## the reaction Ni(CH3)Cl* → NiCl* + CH3* on Al-terminated NiAl(100)
harmonic transition-state theory on RPBE//rev-vdW-DF2 results
remark: the saddle has no imaginary mode on a rigid slab
log10 k_fwd (s⁻¹) at 200 °C: 8.5
log10 k_fwd (s⁻¹) at 300 °C: 9.3
log10 k_fwd (s⁻¹) at 400 °C: 9.9
log10 kb (s⁻¹ per site, unit coverages) at 300 °C: 5.8